Computed values

Q: What does r2SCAN+D3(BJ) give for an atomically thin sheet of Mg₂VI₆ (#162) (2 layers) (remark: doubtful)?
A: The electron effective mass is 3.53 electron masses.

Q: What does r2SCAN+SOC give for Ca₄N₂ClI (#166)?
A: The electron effective mass is 0.59 electron masses.

Task: estimate the TASK result for NaAlSnPbO₆ (#146).
Answer: electron effective mass 0.34 electron masses

Task: estimate the LDA result for KIrTe2 (C2/m) (remark: doubtful).
Answer: electron effective mass 0.22 electron masses

Task: estimate the r2SCAN result for AlB2PAs2 (Imm2).
Answer: electron effective mass 0.36 electron masses

Q: What does PBEsol give for Ca2ScTaO6 (Fm-3m)?
A: The electron effective mass is 0.53 electron masses.

Task: estimate the PBEsol result for SrZrAs₂O₈ (#12).
Answer: electron effective mass 0.90 electron masses

Task: estimate the r2SCAN+D3(BJ) result for Ga₄TeSe₂S (#10) (remark: doubtful).
Answer: electron effective mass 0.35 electron masses

Task: estimate the PBEsol result for MgZn₄Cd₃S₂Se₂Te₄ (#1).
Answer: electron effective mass 0.10 electron masses

Task: estimate the r2SCAN result for Mg₂Cd₅HgS₈ (#42).
Answer: electron effective mass 0.18 electron masses

Task: estimate the PBEsol result for KNaLa2Sn4O12 (I4/mmm).
Answer: electron effective mass 0.21 electron masses

Q: What does PBEsol give for Mg₄ZnSe₅ (#160)?
A: The electron effective mass is 0.16 electron masses.

Task: estimate the r2SCAN+rVV10 result for an atomically thin sheet of Ca₂CdI₆ (#162) (2 layers).
Answer: electron effective mass 0.63 electron masses

Q: What does PBEsol+D3(BJ) give for Cs₃Ag₃AsP (#160) (remark: doubtful)?
A: The electron effective mass is 0.42 electron masses.

Q: What does r2SCAN give for NaAg11Sb4O16 (P2)?
A: The electron effective mass is 0.41 electron masses.

Q: What does HSE06 give for Hf₂PdNiSi₂ (#160) (remark: doubtful)?
A: The electron effective mass is 0.57 electron masses.

Task: estimate the r2SCAN result for CdPbTa₂O₇ (#74).
Answer: electron effective mass 0.78 electron masses

Task: estimate the PBEsol result for InAl₄AsP₄ (#44) (remark: doubtful).
Answer: electron effective mass 0.34 electron masses

Q: What does r2SCAN+rVV10 give for Pb₂SnS₂Se (#164) (remark: doubtful: the gap is so narrow that the bands may be inverted)?
A: The electron effective mass is 0.12 electron masses.

Task: estimate the r2SCAN result for Ba₃CaTe₄ (#65) (remark: doubtful).
Answer: electron effective mass 0.39 electron masses

Q: What does PBEsol give for PbCd₃Se₃S (#8)?
A: The electron effective mass is 0.27 electron masses.

Q: What does PBEsol+D3 give for Mg2CdSe2Te (Cmc21)?
A: The electron effective mass is 0.15 electron masses.

Q: What does HSE06 give for NaSnF2Br (P21/m) (remark: doubtful)?
A: The electron effective mass is 0.64 electron masses.

Task: estimate the r2SCAN result for Pb₅SSe₂Te₂ (#44) (remark: doubtful).
Answer: electron effective mass 0.18 electron masses